VASP (PBE, half hole) run on HO–Si–O–Si–CN dimer under −1% strain finished: N 1s shift = -0.79 eV, Si 2p shift of the left atom = 1.44 eV, Si 2p shift of the right atom = 1.53 eV
r2SCAN ΔSCF with a full core hole run on dimer configuration F-Si-CH2-Si(NH)-F with −1% applied strain finished: N 1s shift = -0.77 eV, Si 2p shift of the left atom = 1.35 eV
VASP (PBE, initial state) run on surface of NC–Si–NH–Si(NH)–F dimers strained by −1% finished: N 1s shift = -0.36 eV, Si 2p shift of the left atom = 0.62 eV
Quantum ESPRESSO (PBE, equivalent core) run on H2N–Si(O)–NH–Si–NH2 dimer under +1% strain finished: N 1s shift = 0.37 eV, Si 2p shift of the left atom = 1.89 eV
Quantum ESPRESSO (PBE, equivalent core) run on H3C–Si–O–Si(NH)–F dimers finished: N 1s shift = -0.92 eV, Si 2p shift of the right atom = 2.22 eV
VASP (PBE, initial state) run on H–Si(NH)–O–Si(O)(O)–OCH3 dimers at +2% strain finished: N 1s shift = -0.44 eV, Si 2p shift of the right atom = 1.55 eV
r2SCAN ΔSCF with a full core hole run on HO–Si–CH2–Si–NH2 surface dimer finished: N 1s shift = 0.56 eV, Si 2p shift of the right atom = 1.02 eV
Quantum ESPRESSO (PBE, equivalent core) run on HO–Si(NH)–O–Si–CH3 dimers at +1.5% strain finished: N 1s shift = -1.07 eV, Si 2p shift of the right atom = 1.26 eV
r2SCAN ΔSCF with a full core hole run on H2N-Si-Si-H surface dimer (ε = −1%) finished: N 1s shift = 0.02 eV, Si 2p shift of the left atom = 0.63 eV, Si 2p shift of the right atom = 0.27 eV
Quantum ESPRESSO (PBE, equivalent core) run on +1.5%-strained H3CO–Si–Si(NH)–H dimer configuration finished: N 1s shift = -1.23 eV, Si 2p shift of the right atom = 0.36 eV
VASP (PBE, half hole) run on F-Si-O-Si(O)(O)-NH2 dimer structure at an applied strain of −1% finished: N 1s shift = 0.75 eV, Si 2p shift of the left atom = 2.15 eV
Quantum ESPRESSO (PBE, equivalent core) run on H2N-Si(CH2)-Si-H dimer structure (ε = +1.5%) finished: N 1s shift = -0.06 eV, Si 2p shift of the left atom = 0.57 eV, Si 2p shift of the right atom = 0.17 eV
VASP (PBE, initial state) run on F–Si–NH–Si–OCH3 dimers finished: N 1s shift = -0.26 eV, Si 2p shift of the right atom = 0.50 eV
Quantum ESPRESSO (PBE, equivalent core) run on H-Si(NH)(O)-O-Si-Br dimer structure at +2% strain finished: N 1s shift = -0.49 eV, Si 2p shift of the right atom = 1.58 eV
Quantum ESPRESSO (PBE, equivalent core) run on surface of NC–Si–NH–Si(O)–F dimers strained by −1% finished: N 1s shift = -1.26 eV, Si 2p shift of the left atom = 1.39 eV
r2SCAN ΔSCF with a full core hole run on +2% strained surface with F–Si–CH2–Si(NH)(O)–H dimers finished: N 1s shift = -0.72 eV, Si 2p shift of the right atom = 2.04 eV
r2SCAN ΔSCF with a full core hole run on Cl–Si(NH)–O–Si–CN surface dimer (ε = +2%) finished: N 1s shift = -0.84 eV, Si 2p shift of the right atom = 1.50 eV
VASP (PBE, half hole) run on H–Si(NH)–O–Si(O)–OCH3 surface dimer finished: N 1s shift = -1.72 eV, Si 2p shift of the right atom = 2.06 eV
VASP (PBE, half hole) run on NC-Si-Si-F surface dimer (ε = +1.5%) finished: N 1s shift = -1.20 eV
VASP (PBE, initial state) run on H–Si(NH)–O–Si–OH dimers at +0.5% strain finished: N 1s shift = -0.48 eV, Si 2p shift of the right atom = 0.90 eV
VASP (PBE, initial state) run on H–Si(NH)–O–Si–CN dimers at +0.5% strain finished: N 1s shift = -0.31 eV, Si 2p shift of the left atom = 0.11 eV
r2SCAN ΔSCF with a full core hole run on NH-bridged Si dimer with F on the left atom and NH2 on the right at −1% applied strain finished: N 1s shift = -0.39 eV
VASP (PBE, half hole) run on Si(NH)–O–Si dimer terminated by HO (left) and CN (right) under −1% strain finished: N 1s shift = -0.67 eV, Si 2p shift of the left atom = 1.55 eV, Si 2p shift of the right atom = 1.57 eV
Quantum ESPRESSO (PBE, equivalent core) run on H–Si(O)–O–Si–CN dimers at +1% strain finished: N 1s shift = -1.43 eV, Si 2p shift of the left atom = 1.52 eV